DFT results

We ran PBEsol on HSE06 geometries on the F-N pair (FO–NO) in anatase TiO2 in I41/amd, tetragonal (charge +1, spin 1/2, about Cs symmetry, nucleus: O with 3 Ti at 1.91 to 2.00 Å, 2.75 Å from the atom with the most spin, mean of 2 alike) (remark: this charge is never the stable one) and found that its ¹⁷O Fermi contact term is -9.47 MHz, its anisotropic part b of the ¹⁷O hyperfine interaction (A∥ = a_iso + 2b) is -7.57 MHz, its ¹⁷O quadrupolar coupling constant CQ is 0.78 MHz and its Voronoi spin population of the atom is 0.049 electrons.
We ran r2SCAN ΔSCF on r2SCAN+rVV10 geometries on a C atom (in C2H5O; bonded to 3 H and C) of the adsorbed product of the step OH* + EtOH → OEt* + H2O on hydroxylated wurtzite ZnO(0001), with 5.6 bridging OH per nm² (coverage 0.92 per nm²) (remark: not checked against measurements; the slab has an unscreened polarization field; the product may have lower forms) and found that its C 1s XPS binding-energy shift relative to C bonded to 3 H and C in ethanol vapor is -1.90 eV, its initial-state part of the C 1s shift (relative to C bonded to 3 H and C in gaseous EtOH) is -0.43 eV and its final-state (screening) part of the C 1s shift (relative to C bonded to 3 H and C in gaseous EtOH) is -1.47 eV.
When subsurface interstitial N under the Mo(111) surface (the most weakly bound atom of an adsorbed layer of 5.8 N atoms/nm² (3 per cell), with the others left on the surface, most stable site 2.15 to 4.3 Å deep) is calculated with r2SCAN+rVV10 on rescaled rev-vdW-DF2 geometries (remark: the same calculation in rev-vdW-DF2 missed its lab check on pure metals), the relative energy vs. surface N is 1.58 eV.
When a surface Cu atom (bonded to H and O; 0.9 Å below the adsorbate-free surface's top heavy atom) beside reacted SiH2(NEt2)2 (split into C8H21N2Si (on Cu and O) and H (on Cu)) on pristine Cu2O(111) (surface coverage 0.81 nm⁻²) is calculated with PBEsol ΔSCF on r2SCAN+rVV10 geometries (remark: its lab check passed, but had no case like this; another termination may be more stable; the surface is metastable, as it has a lower form; includes a rearrangement of the slab; other products may be lower; less sure for a transition metal in a compound), the binding energy offset of the copper 2p3/2 photoemission peak from the substrate's own peak is 0.47 eV.
We ran RPBE//rev-vdW-DF2 on the reaction Ti(CH3)Cl3* → Ti(CH3)Cl2* + Cl* on Al-terminated γ-TiAl(110) precovered with 6.6 C2H5 per nm² (supercell area of 1.37 nm²) (remark: the barrier may be far too high, as the path may not begin at the reactant's lowest pose; the surface itself rearranges; the layer rearranges into a higher form than its reference, and a lower one may exist; may include a further rebuilding of the surface; the barrier may be far too high, as the top wasn't joined to the reactant; no saddle, as the path falls straight to the products) and found that its E_max(proposed path) − E(gas-phase reactant) is 3.84 eV.
We ran harmonic transition-state theory on RPBE//rev-vdW-DF2 on the reaction Ni(acac)2* → Ni(CH3C(O)CHC(CH2)O)(acac)* + H* on Ni/Si-terminated NiSi(111) precovered with 3.9 I per nm² (1.54 nm² cell, acac: acetylacetonate) (remark: may be too fast, as any rise to the separated fragments isn't counted) and found that its base-10 logarithm of the reaction probability per incident gas molecule at 300 °C, if not blocked by the layer is -35.1.
We ran transition-state theory on rev-vdW-DF2//r2SCAN+rVV10 on the etch step (*O)SiF3 + Cl2(g) → *OCl + SiClF3(g) (Cl2 breaking the last Si-O back bond; once the site has reacted with 1 HF) on α-quartz SiO2(0001) surface with a coverage of 9.7 F per nm² (1.44 nm² supercell) (remark: r2SCAN+rVV10 missed its lab check on barriers; a lower path may exist) and found that its log10 r (r in s⁻¹ per free site) from the gas phase at 1 Torr, 25 °C is -38.5, its log10 r (r in s⁻¹ per free site) from the gas phase at 1 Torr, 250 °C is -21.1, its log10 r (r in s⁻¹ per free site) from the gas phase at 1 Torr, 600 °C is -11.7, its log10 k (k in s⁻¹) at 25 °C, starting from the adsorbed state is -31.5 and its log10 k (k in s⁻¹) at 250 °C, starting from the adsorbed state is -13.2.
When a Ru-on-Al substitution (RuAl) in cubic AlP (net charge +1 per defect, number density 1 x 10^20/cm^3, scattering by free charge carriers excluded) is calculated with PBEsol (partly with r2SCAN force constants) + T-matrix and Boltzmann transport (remark: the same calculation in r2SCAN missed its lab check on dopants that give free carriers; the defect's scattering is probably a little low), the lattice thermal conductivity (LTC) at T = 200 K is 59.4 W/m-K, the lattice thermal conductivity (LTC) at T = 400 K is 32.5 W/m-K and the lattice thermal conductivity (LTC) at T = 600 K is 22.8 W/m-K.